{"compound": "C₁₂H₁₀ClNO₂Ru", "space_group": "P1̄, no. 2", "method": "r²SCAN+rVV10", "gap slope with pressure [meV/GPa]": 1.4, "theoretical gap slope with log volume [eV]": -0.02, "theoretical least direct gap slope with log volume [eV]": 0.14, "hydrostatic bulk modulus [GPa]": 15.2}
{"compound": "trirutile Cr₂WO₆", "method": "r²SCAN+U", "gap slope with pressure [meV/GPa]": -10.0, "theoretical gap slope with log volume [eV]": 2.33, "theoretical least direct gap slope with log volume [eV]": 2.32, "log moment slope with log volume": 0.25, "hydrostatic bulk modulus [GPa]": 233}
{"compound": "silver bismuth selenide (AgBi₃Se₅)", "space_group": "C2/m, no. 12", "method": "r²SCAN+rVV10", "gap slope with pressure [meV/GPa]": -16.8, "theoretical gap slope with log volume [eV]": 0.74, "theoretical least direct gap slope with log volume [eV]": 1.12, "hydrostatic bulk modulus [GPa]": 44.3}
{"compound": "Mg(BF4)F", "space_group": "C2/c", "method": "r²SCAN", "gap slope with pressure [meV/GPa]": 94.7, "theoretical gap slope with log volume [eV]": -2.38, "theoretical least direct gap slope with log volume [eV]": -2.26, "hydrostatic bulk modulus [GPa]": 25.1}
{"compound": "C8H12CdN6O4S2", "space_group": "P21/c", "method": "r²SCAN+rVV10", "gap slope with pressure [meV/GPa]": -56.5, "theoretical gap slope with log volume [eV]": 1.14, "theoretical least direct gap slope with log volume [eV]": 1.14, "hydrostatic bulk modulus [GPa]": 20.2}
{"compound": "Ba₅Sb₂OSe", "space_group": "P4/mmm, no. 123", "method": "r²SCAN+rVV10", "gap slope with pressure [meV/GPa]": -45.3, "theoretical gap slope with log volume [eV]": 1.73, "theoretical least direct gap slope with log volume [eV]": 1.73, "hydrostatic bulk modulus [GPa]": 38.3}
{"compound": "Sr₂HgO₂Br₂", "space_group": "C2/m, no. 12", "method": "r²SCAN", "gap slope with pressure [meV/GPa]": 52.8, "theoretical gap slope with log volume [eV]": -2.31, "theoretical least direct gap slope with log volume [eV]": -3.19, "hydrostatic bulk modulus [GPa]": 43.8}
{"compound": "silver zinc gallium selenide (AgZnGaSe₃)", "space_group": "Cm, no. 8", "method": "r²SCAN+rVV10", "gap slope with pressure [meV/GPa]": 50.6, "theoretical gap slope with log volume [eV]": -3.17, "theoretical least direct gap slope with log volume [eV]": -3.17, "hydrostatic bulk modulus [GPa]": 62.6}
{"compound": "AgVAsO₆", "space_group": "C2/c, no. 15", "method": "r²SCAN", "gap slope with pressure [meV/GPa]": 5.2, "theoretical gap slope with log volume [eV]": -0.48, "theoretical least direct gap slope with log volume [eV]": -0.73, "log moment slope with log volume": 0.41, "hydrostatic bulk modulus [GPa]": 92.2}
{"compound": "magnesium cadmium telluride (MgCd₂Te₃)", "space_group": "Cc, no. 9", "method": "r²SCAN+rVV10", "gap slope with pressure [meV/GPa]": 90.4, "theoretical gap slope with log volume [eV]": -3.72, "theoretical least direct gap slope with log volume [eV]": -3.72, "hydrostatic bulk modulus [GPa]": 41.2}
{"compound": "gallium bismuth arsenide (Ga₈BiAs₇)", "space_group": "F4̄3m, no. 216", "method": "r²SCAN", "gap slope with pressure [meV/GPa]": 91.9, "theoretical gap slope with log volume [eV]": -6.14, "hydrostatic bulk modulus [GPa]": 66.8}
{"compound": "ordered Mg₀.₇₅Cd₀.₂₅O", "space_group": "Cmmm, no. 65", "method": "r²SCAN", "gap slope with pressure [meV/GPa]": 33.4, "theoretical gap slope with log volume [eV]": -5.33, "theoretical least direct gap slope with log volume [eV]": -6.14, "hydrostatic bulk modulus [GPa]": 159}
{"compound": "Ag₂SiS₃", "space_group": "P2₁/c, no. 14", "method": "r²SCAN", "gap slope with pressure [meV/GPa]": 20.3, "theoretical gap slope with log volume [eV]": -0.84, "theoretical least direct gap slope with log volume [eV]": -0.78, "hydrostatic bulk modulus [GPa]": 41.2}
{"compound": "rubidium lithium magnesium sulfide (RbLiMgS₂)", "space_group": "I4̄m2, no. 119", "method": "r²SCAN", "gap slope with pressure [meV/GPa]": 154, "theoretical gap slope with log volume [eV]": -4.26, "theoretical least direct gap slope with log volume [eV]": -4.63, "hydrostatic bulk modulus [GPa]": 27.7}
{"compound": "La₂GeS₅", "space_group": "P2₁/c, no. 14", "method": "r²SCAN", "gap slope with pressure [meV/GPa]": -23.8, "theoretical gap slope with log volume [eV]": 1.41, "theoretical least direct gap slope with log volume [eV]": 0.57, "hydrostatic bulk modulus [GPa]": 59.1}
{"compound": "Ag₃TaTe₂Se₂", "space_group": "Cmm2, no. 35", "method": "r²SCAN+rVV10", "gap slope with pressure [meV/GPa]": -41.2, "theoretical gap slope with log volume [eV]": 0.98, "theoretical least direct gap slope with log volume [eV]": 0.59, "hydrostatic bulk modulus [GPa]": 23.7}